Task: estimate the DFT-r2SCAN result for a (10-11)-oriented surface of BaO6Pt2 in P-31m, #162 (outermost layer 2 O, subsurface Pt).
Answer: site-projected magnetic moment of the outermost Pt atoms 0.37 μ_B